When the reactant complex of the gas-phase abstraction Ir(EtCp)(chd) + H → Ir(cyclo[C(CH2CH2)CHCHCHCH])(chd) + H2 (doublet; chd: 1,3-cyclohexadiene) is calculated with PW6B95-D3(BJ)//ωB97X-D3(BJ) (remark: not checked against measurements), the ΔH_298 with respect to the isolated reactants is -2.1 kJ mol⁻¹.
When the encounter complex of Ni(CO)₃ and SiH₂Cl₂ en route to the oxidative-addition product Ni(SiH₂Cl)Cl(CO)₃ in the gas phase (total electron spin 0) is calculated with PW6B95-D3(BJ)//ωB97X-D3(BJ) (remark: not checked against measurements), the ΔH_298 with respect to the isolated reactants is -16.9 kJ mol⁻¹.
When the gas-phase complex of MoO₂Br₂ with HOSiH₂OSiH₂OH prior to their reaction to form MoO(OSiH₂OSiH₂OH)(OH)Br₂ (singlet; second reactant: a molecular model of a pair of neighbouring silanols; surface modeled: silica) is calculated with ωB97M-V//ωB97X-D3(BJ) (remark: not checked against measurements), the ΔH_298 with respect to the isolated reactants is -47.1 kJ mol⁻¹.
When the product complex of the gas-phase protolysis RuCp2 + HCOOH → Ru(HCOO)Cp + CpH (total electron spin 0) is calculated with PW6B95-D3(BJ)//ωB97X-D3(BJ) (remark: not checked against measurements), the ΔH_298 with respect to the isolated reactants is 102.2 kJ mol⁻¹.
When the reactant complex of the gas-phase reaction Si(CH3)2(N(CH3)2)2 + HOSiH2OSiH2OH → Si(CH3)2(N(CH3)2)(OSiH2OSiH2OH) + HN(CH3)2 (singlet; path: proton relay through the neighboring OH; second reactant: a molecular model of a pair of neighbouring silanols; surface modeled: silica) is calculated with PW6B95-D3(BJ)//ωB97X-D3(BJ) (remark: not checked against measurements), the ΔH_298 with respect to the isolated reactants is -52.6 kJ mol⁻¹.
We ran PW6B95-D3(BJ)//ωB97X-D3(BJ) on the product complex of the gas-phase silylation CoCp2 + SiH4 → Co(SiH3)Cp + CpH (multiplicity: doublet) (remark: not checked against measurements) and found that its ΔH_298 with respect to the isolated reactants is 64.3 kJ mol⁻¹.
When the product complex of the gas-phase ligand exchange BCl3 + Al(N(CH3)2)3 → BCl2N(CH3)2 + Al(N(CH3)2)2Cl (total electron spin 0) is calculated with PBE0-D3(BJ)//ωB97X-D3(BJ) (remark: not checked against measurements), the ΔH_298 with respect to the isolated reactants is -304.8 kJ mol⁻¹.
We ran PBE0-D3(BJ)//ωB97X-D3(BJ) on an intermediate of the gas-phase ligand exchange Rh(CH2CHCHCH2)Cp + AlCl3 → Rh(CH2CHCHCH2)Cl + AlCpCl2 (singlet state, after bond formation but before bond cleavage) (remark: not checked against measurements) and found that its ΔH_298 with respect to the isolated reactants is -34.6 kJ mol⁻¹.
We ran PW6B95-D3(BJ)//ωB97X-D3(BJ) on the prereactive complex in the gas-phase abstraction reaction of H atoms with Zn(CH₃)₂ forming Zn(CH₂)(CH₃) and H₂ (multiplicity: doublet) (remark: not checked against measurements) and found that its ΔH_298 with respect to the isolated reactants is -33.2 kJ mol⁻¹.
When the pre-reaction complex of the gas-phase protolysis ScBr₃ + CH₃OH → Sc(CH₃O)Br₂ + HBr (total electron spin 0) is calculated with ωB97M-V//ωB97X-D3(BJ) (remark: not checked against measurements), the ΔH_298 with respect to the isolated reactants is -140.9 kJ mol⁻¹.
When the product complex of the gas-phase ligand exchange SiH3N(CH3)2 + Al(CH3)3 → SiH2(CH3)(N(CH3)2) + AlH(CH3)2 (total electron spin 0) is calculated with r²SCAN-D4//ωB97X-D3(BJ) (remark: not checked against measurements), the ΔH_298 with respect to the isolated reactants is -108.4 kJ mol⁻¹.
When the reactant complex of the gas-phase reaction SiCl3(CH2CH2CH3) + Si(OCH3)(OSiH3)3 → Si(OSiH3)3(OSiCl2(CH2CH2CH3)) + CH3Cl (singlet; second reactant: a molecular model of a methoxy group; surface modeled: silica) is calculated with PBE0-D3(BJ)//ωB97X-D3(BJ) (remark: not checked against measurements), the ΔH_298 with respect to the isolated reactants is -27.0 kJ mol⁻¹.
We ran PW6B95-D3(BJ)//ωB97X-D3(BJ) on the product complex of the gas-phase protolysis Al(N(CH3)2)3 + HCl → Al(N(CH3)2)2Cl + HN(CH3)2 (total electron spin 0) (remark: not checked against measurements) and found that its ΔH_298 with respect to the isolated reactants is -205.9 kJ mol⁻¹.
When an intermediate of the gas-phase oxidative addition Rh(acac)(CO) + CH4 → RhH(acac)(CH3)(CO) (singlet, with both the old and the new bonds; acac: acetylacetonate) is calculated with ωB97M-V//ωB97X-D3(BJ) (remark: not checked against measurements), the ΔH_298 with respect to the isolated reactants is -56.2 kJ mol⁻¹.
When the product complex of the gas-phase reaction MoH2Cp2 + Si(OSiH3)3 → MoHCp2 + SiH(OSiH3)3 (doublet; second reactant: a molecular model of an E′ centre, which is a threefold Si with an unpaired electron; surface modeled: silica) is calculated with PBE0-D3(BJ)//ωB97X-D3(BJ) (remark: not checked against measurements), the ΔH_298 with respect to the isolated reactants is -147.3 kJ mol⁻¹.
When a ligand-transfer intermediate in the gas-phase reaction Pt(CH₂CHCH₂)₂ + SiH₂Cl₂ → Pt(CH₂CHCH₂)Cl + SiH₂ClCH₂CHCH₂ (singlet state, reacting bonds present: old Pt–C and new Pt–Cl only) is calculated with PW6B95-D3(BJ)//ωB97X-D3(BJ) (remark: not checked against measurements), the ΔH_298 with respect to the isolated reactants is 36.4 kJ mol⁻¹.